Simulation summary

DFT (PBEsol) gives Ag2S6TeV3 (10-10) [P-62m, #189] (9.4 Å thin film) an electron work function of 4.57 eV. DFT (PBEsol) predicts that Co2Fe3NiPt4 (110) [Pmm2, #25] (8.6 Å thin film) has an electron work function of 5.22 eV. DFT (PBEsol) predicts that Ca4IrZn (001) [C2/c, #15] (5.5 Å thin film) has an electron work function of 2.73 eV. DFT (PBEsol) gives the (110) surface of IrRhNi2Al4 [P4/mmm] (10.4 Å film) an electron work function of 4.88 eV. DFT-LDA predicts that C2Ge3 (110) [Imm2, #44] (4.9 Å thin film) (remark: doubtful) has an electron work function of 4.95 eV. DFT (PBEsol) gives a film, in (100) orientation, of ordered Mn2Ga0.5Al0.5 (~8 Å slab cut parallel to {110} of the tetragonal parent structure, with Si occupying the outermost Al sites) (remark: doubtful) an electron work function of 4.77 eV. mBEEF predicts that ClCsO2Rb (010) [Cm, #8] (9.7 Å thin film) has an electron work function of 4.34 eV. HSE06 hybrid DFT predicts that the (101) surface of MgRu2Al3 [P4/mmm] (11.7 Å film) has an electron work function of 3.77 eV. HISS+SOC predicts that a film, in (001) orientation, of Pt4Ti (~14 Å thick, indexed on the ordered crystal's axes, outermost Pt replaced by Ir) has an electron work function of 4.53 eV. DFT (PBEsol) predicts that a (101) film of TiHg (about 14 Å thick) (remark: doubtful) has an electron work function of 4.51 eV. HSE03 predicts that the (110) surface of Ni4AgAl5 [P4/mmm] (6.1 Å film) has an electron work function of 4.75 eV. r²SCAN+SOC predicts that CuPt2 (001) [Cmcm, #63] (5.8 Å thin film) has an electron work function of 5.38 eV. r2SCAN meta-GGA gives CuLaNiY (110) [F-43m, #216] (9.8 Å thin film) an electron work function of 2.79 eV. DFT (PBEsol) predicts that Al2CoTi (11-20) [R-3m, #166] (4.1 Å thin film) has an electron work function of 3.96 eV. r²SCAN+SOC predicts that As2Cu2Sr (100) [P4/nmm, #129] (8.5 Å thin film) has an electron work function of 4.11 eV. vdW-DF3-opt1 gives the (010) surface of InGeTe3 [P21/m] (8.5 Å film) an electron work function of 5.20 eV. DFT (PBEsol) predicts that NiPSc (010) [Pnma, #62] (5.6 Å thin film) has an electron work function of 4.01 eV. HSE06 hybrid DFT gives a film, in (10-11) orientation, of B2Hf (~15 Å thick) an electron work function of 4.31 eV. r²SCAN+SOC predicts that the (101) surface of Ti5ZnSb2 [I4/mcm] (6.9 Å film) has an electron work function of 3.73 eV. r2SCAN meta-GGA gives C2Hf2NTa (11-20) [P3m1, #156] (9.6 Å thin film) an electron work function of 3.32 eV. r²SCAN+SOC gives the (110) surface of Ru4RhAl5 [P4/m] (9.4 Å film) an electron work function of 4.16 eV. DFT (PBEsol) gives GaNiRh2Sc4 (10-10) [R-3m, #166] (3.9 Å thin film) an electron work function of 3.23 eV. HISS predicts that Al4Ru5Ti (110) [P4/mmm, #123] (6.4 Å thin film) has an electron work function of 4.86 eV. r2SCAN meta-GGA gives PtV11 (001) [Immm, #71] (6.2 Å thin film) an electron work function of 4.78 eV. r²SCAN+SOC predicts that BiTe2Y3 (010) [C2/m, #12] (13.0 Å thin film) has an electron work function of 2.89 eV. r2SCAN meta-GGA gives AsP2Ta3 (11-20) [P-6m2, #187] (9.9 Å thin film) an electron work function of 4.31 eV. r2SCAN meta-GGA gives CuNi5 (11-20) [P-6m2, #187] (4.9 Å thin film) an electron work function of 4.29 eV. DFT-LDA predicts that the (010) surface of Ba2AuCu [Amm2] (11.3 Å film) has an electron work function of 3.02 eV. DFT (PBEsol) predicts that CrHf2Rh (110) [P4/mmm, #123] (9.0 Å thin film) has an electron work function of 4.21 eV. DFT (PBEsol) gives a (10-10) film of Mg3Y3Ir2Au (about 13 Å thick (on the ordered crystal's own axes)) an electron work function of 3.04 eV. DFT (PBEsol) gives B2NiW2 (010) [Immm, #71] (6.8 Å thin film) an electron work function of 5.15 eV. HSE03 predicts that RhSn4 (110) [I41/acd, #142] (8.9 Å thin film) has an electron work function of 4.31 eV.